Zr2AgZn (space group Fm-3m, cubic) was studied in r2SCAN, where its net spin moment equals 0.00 μB/atom.
Ca3Sc9O16 (space group Pm, monoclinic) was studied in r2SCAN, where its net spin moment equals 0.00 μB/atom.